Calculated properties

With r2SCAN+rVV10, we obtain for the (103) surface of Sc2Cd2O in P4/nmm a surface energy of 1.20 J/m².
With DFT (r2SCAN), we obtain for HfZr3Mn4Fe16 in P-43m a volume of 13.7 Å³ per atom.
Calculations on Sc20Zr7N26 in R-3m with DFT (r2SCAN) yield a formation energy of -2.12 eV per atom.
Calculations on Li2AuAlAs2 (213) in I-42d with DFT (r2SCAN) yield a surface energy of 0.57 J/m².
Calculations on Ba3Y4O9 in R3 with DFT (PBEsol) yield a highest zone-centre line's slope with pressure of 7.87 cm⁻¹ per GPa, a highest zone-centre line's Grüneisen parameter of 1.36, a highest Raman-active line's slope with pressure of 7.87 cm⁻¹ per GPa, a least Grüneisen parameter of a zone-centre line above 50 cm⁻¹ of 0.54, a bulk modulus under hydrostatic pressure of 112 GPa and a highest vibration at Γ, without the longitudinal shift of 647 cm⁻¹.
With DFT (PBEsol), we obtain for wurtzite GeSi in P63mc (temperature: 300) a lattice thermal conductivity along c at 300 K by the Boltzmann equation in PBEsol of 81.95 W/(m K).
Calculations on Li3Mn4CoNi4Ge4 in P-43m with DFT (r2SCAN) yield a shear modulus of 67 GPa and a Young's modulus of 171 GPa.
With a photodiode's simulation (drift-diffusion, with HSE06's gap and AMSET on r2SCAN's bands), we obtain for Zn8TeSe7 in F-43m (remark: for evenly absorbed light, since the calculation absorbs none) a photodiode bandwidth of 2.70 GHz and a saturation current density of 420.6 A/cm².
Calculations on CdAlSiAs3 in P21 with HSEsol yield a calculated least direct gap of 2.02 eV and a density of 4.71 g/cm³.
Calculations on MgHg2ZnTe4 in I-42m (temperature: 300) with derived from AMSET without the carriers' screening of phonons (r2SCAN's bands fitted to HSE06's, with spin-orbit coupling), and from the phonons' Boltzmann equation (r2SCAN+rVV10) yield a peak figure of merit with holes at 600 K for the lattice scaled from 300 K of 0.76.
With DFT (r2SCAN), we obtain for Ba3Ag8 in P-6m2 a formation energy of -0.22 eV per atom.
Calculations on Si3As4O12 in C2 with r2SCAN+rVV10 yield a formation energy of -2.08 eV per atom.
Calculations on Cs6CdTl6Pb6 (02-21) in R-3 with DFT (r2SCAN) yield a surface energy of 0.19 J/m².
With strained cells' stresses (r2SCAN), we obtain for CuZn2Au3Si2Te8 in P2 a longitudinal modulus, as AMSET was given it of 15 GPa.
With DFT (r2SCAN), we obtain for Mg4HfW2O12 in R-3 a static dielectric constant of 28.1.
Calculations on K6NaMg7H8F13 in Pmm2 with r2SCAN, without spin-orbit coupling, over all directions yield a mean electron effective mass of 0.80 electron masses.
With DFT (r2SCAN), we obtain for the (310) surface of γ-TeO2 in P212121 a surface energy of 0.41 J/m².
Calculations on Zn10Ni3O16 in Pmn21 with r2SCAN+U yield a volume of 10.1 Å³ per atom.
Calculations on LaNiC (102) in P42/mmc (no spin) with DFT (r2SCAN) yield a surface energy of 1.38 J/m².
Calculations on Ti6Nb2CN7 in Imm2 with DFT (r2SCAN) yield a volume of 9.9 Å³ per atom.
Calculations on SnSbSe3 in P21/m with r2SCAN+rVV10 yield a bulk modulus of 32 GPa.
With hybrid DFT (HSE06), we obtain for W8Se9S16 in P-3 a calculated band gap of 1.63 eV.
Calculations on TlCu2Se2 in I4/mmm with DFT (r2SCAN) yield a logarithmic mean energy of the phonons that couple in r2SCAN of 9.2 meV and a product of λ and the phonons' mean square energy of 48 meV².
With Boltzmann equation in PET-MAD, on a structure that the potential relaxed and DFT didn't, we obtain for CaAs2O6 in P-31m (temperature: 300) a mean lattice thermal conductivity at 300 K by the Boltzmann equation in a learned potential of 17.64 W/(m K), a lattice thermal conductivity in its best direction at 300 K by the Boltzmann equation in a learned potential of 22.49 W/(m K), a lattice thermal conductivity in its worst direction at 300 K by the Boltzmann equation in a learned potential of 7.94 W/(m K), a ratio of the best direction's lattice thermal conductivity to the worst's at 300 K by the Boltzmann equation in a learned potential of 2.83, a mean lattice thermal conductivity with one isotope of each element at 300 K by the Boltzmann equation in a learned potential of 17.80 W/(m K) and a mean width of the phonons, as a share of their frequency, at 300 K by the Boltzmann equation in a learned potential of 0.90 %.